crystal, space group, functional, remark, result
copper cadmium gallium sulfide (CuCd2GaS4), Cm, r²SCAN + SOC, "The undoped crystal's own electrons and holes change the coefficient by 10 μV/K or more up to 10¹⁸ per cm³ at 300 K, up to 10¹⁹ at 600 K and up to 10²⁰ at 900 K, and the second set's often at heavier doping and lower temperature too. Those values, of which some even have their sign reversed, hang on the gap, and on giving electrons and holes the same relaxation time. r2SCAN usually makes a gap too narrow. HSE06 gives these bands a gap of 1.13 eV", "thermopower S at 300 K (undoped, direction of third-highest electrical conductivity) -475 μV/K; thermopower S at 600 K (undoped, direction of third-highest electrical conductivity) -254 μV/K; thermopower S at 900 K (undoped, direction of third-highest electrical conductivity) -180 μV/K"
GaGeHSr, P3m1, HSE06 + SOC, -, "a-axis Seebeck coefficient α_a (undoped, T = 600 K) -200 μV/K; a-axis Seebeck coefficient α_a (undoped, T = 900 K) -178 μV/K; thermoelectric power of the undoped crystal parallel to the c axis at 600 K -100 μV/K; thermoelectric power of the undoped crystal parallel to the c axis at 900 K -116 μV/K"
zinc indium sulfide (Zn2In2S5), R3m, r²SCAN + SOC, "The undoped crystal's own electrons and holes change the coefficient by 10 μV/K or more up to 10¹⁹ per cm³ at 600 K and up to 10¹⁹ at 900 K, and the second set's often at heavier doping and lower temperature too. Those values, of which some even have their sign reversed, hang on the gap, and on giving electrons and holes the same relaxation time. r2SCAN usually makes a gap too narrow. HSE06 gives these bands a gap of 0.85 eV", Seebeck coefficient at zero doping and T = 300 K -392 μV/K; Seebeck coefficient at zero doping and T = 600 K -187 μV/K; Seebeck coefficient at zero doping and T = 900 K -118 μV/K
In2S3 (indium(III) sulfide), R-3c, r²SCAN + SOC, "The undoped crystal's own electrons and holes change the coefficient by 10 μV/K or more up to 10¹⁸ per cm³ at 900 K, and the second set's often at heavier doping and lower temperature too. Those values hang on the gap, and on giving electrons and holes the same relaxation time. r2SCAN usually makes a gap too narrow. HSE06 gives these bands a gap of 1.40 eV", "a-axis Seebeck coefficient α_a (undoped, T = 600 K) -662 μV/K; a-axis Seebeck coefficient α_a (undoped, T = 900 K) -446 μV/K; thermoelectric power of the undoped crystal parallel to the c axis at 600 K -654 μV/K; thermoelectric power of the undoped crystal parallel to the c axis at 900 K -424 μV/K"
Al3AsTe3, Cm, HSE06 + SOC, -, "S (undoped, highest-σ direction, 600 K) 305 μV/K; S (undoped, highest-σ direction, 900 K) 161 μV/K; thermoelectric power of the undoped crystal along its second-best conducting axis at 600 K -872 μV/K; thermoelectric power of the undoped crystal along its second-best conducting axis at 900 K -660 μV/K; thermopower S at 600 K (undoped, direction of third-highest electrical conductivity) -970 μV/K; thermopower S at 900 K (undoped, direction of third-highest electrical conductivity) -699 μV/K"
Ca2S5Sb2, P21/c, r²SCAN + SOC, -, Seebeck coefficient at zero doping and T = 900 K -276 μV/K
rhombohedral silver bismuth selenide, R-3m, r²SCAN + SOC, "The undoped crystal's own electrons and holes change the coefficient by 10 μV/K or more up to 10¹⁸ per cm³ at 300 K, up to 10¹⁹ at 600 K and up to 10²⁰ at 900 K, and the second set's often at heavier doping and lower temperature too. Those values hang on the gap, and on giving electrons and holes the same relaxation time. r2SCAN usually makes a gap too narrow. HSE06 gives these bands a gap of 0.38 eV", Seebeck coefficient at zero doping and T = 300 K 112 μV/K; Seebeck coefficient at zero doping and T = 600 K 118 μV/K; Seebeck coefficient at zero doping and T = 900 K 119 μV/K
CaIrIn4, Pmma, r²SCAN + SOC, "The undoped crystal's own electrons and holes change the coefficient by 10 μV/K or more up to 10²¹ per cm³ at 300 K, up to 10²¹ at 600 K and up to 10²¹ at 900 K, and the second set's often at heavier doping and lower temperature too. Those values, of which some even have their sign reversed, hang on the overlap, and on giving electrons and holes the same relaxation time. HSE06 gives these bands no gap", thermoelectric power of the undoped crystal parallel to the c axis at 300 K -1 μV/K; thermoelectric power of the undoped crystal parallel to the c axis at 600 K -1 μV/K; thermoelectric power of the undoped crystal parallel to the c axis at 900 K -2 μV/K